## Fe (R-3m)
LDA results
density of states within about 0.2 eV of the Fermi level: 1.296 states/eV per atom
mean Fermi velocity: 3.115 10⁵ m/s